Computed values

Formula; Space group; System; Theory; Remark; Result
α-Al₂O₃; -; Co-on-Al substitution (Co_Al), net magnetization 2 μB (q = 0), 3 μB (q = -1), metastable geometry for q = 0; r²SCAN; a lower electronic state was found; "total mass-weighted distortion ΔQ (0/-1) 1.49 amu^½ Å; largest shift in atomic position between the relaxed 0 and -1 charge states 0.14 Å"
GaN; -; interstitial Ta atom (Taᵢ), net magnetization 1 μB (q = +4), 0 μB (q = +3), metastable geometry for q = +4; r²SCAN; "the same atoms are lower as another defect; an unsure charge correction"; "total mass-weighted distortion ΔQ (+4/+3) 2.52 amu^½ Å; largest shift in atomic position between the relaxed +4 and +3 charge states 0.14 Å"
4H-SiC; P6₃mc; complex formed by an Al-on-Si substitution and an interstitial H atom (Al_Si–Hᵢ), at a cubic (k) Si lattice site, total spin moment 1 μB in the -1 charge state and 0 μB in the -2 charge state; DD-r2SCAN; "one charge is never the lowest (negative U); the pair isn't bound at some charges"; "total mass-weighted distortion ΔQ (-1/-2) 1.13 amu^½ Å; largest shift in atomic position between the relaxed -1 and -2 charge states 0.25 Å"
anatase TiO₂; I4₁/amd; Fe-on-Ti substitution (Fe_Ti), net magnetization 4 μB (q = +2), 3 μB (q = +1); r²SCAN; "the same atoms are lower as another defect; the spin is unsure"; "total mass-weighted distortion ΔQ (+2/+1) 1.82 amu^½ Å; largest shift in atomic position between the relaxed +2 and +1 charge states 0.18 Å"
rutile SnO₂; P4₂/mnm; Hg-on-Sn substitution (Hg_Sn), net magnetization 1 μB (q = +1), 2 μB (q = 0); r²SCAN; one charge would lose its carrier to a band; "total mass-weighted distortion ΔQ (+1/0) 1.41 amu^½ Å; largest shift in atomic position between the relaxed +1 and 0 charge states 0.10 Å"
β-Si3N4; P63/m; Si on N's site next to interstitial H, on the N site with 3 Si neighbours at a mean 1.74 Å, net spin 1 μB at charge -1 and 0 μB at charge -2, in a metastable form at charge -2; r²SCAN; "one charge is never the lowest (negative U); the pair isn't bound at some charges"; "total mass-weighted distortion ΔQ (-1/-2) 2.71 amu^½ Å; largest shift in atomic position between the relaxed -1 and -2 charge states 0.38 Å"
O vacancy close to the interface between SiO₂ and 4H-SiC(1-100); -; distance to interface 1 = 4.4 Å, in a-SiO₂, Si coordination number 2; HSE06; "one site in one model; a metastable level; this method missed its lab check; includes rebonding"; mass-weighted distortion ΔQ (+1/0) 11.6 amu^½ Å
zinc substituting for hafnium near the interface of amorphous HfO₂ on amorphous In₃GaZn₂O₈; -; distance to interface 2 = 1.7 Å, in a-HfO₂, O coordination number 6; HSE06; "one site in one model; involves a charge at which the stack's own anions bond to each other; not converged with the cell's size; this method missed its lab check; includes rebonding"; mass-weighted distortion ΔQ (+2/0) 13.6 amu^½ Å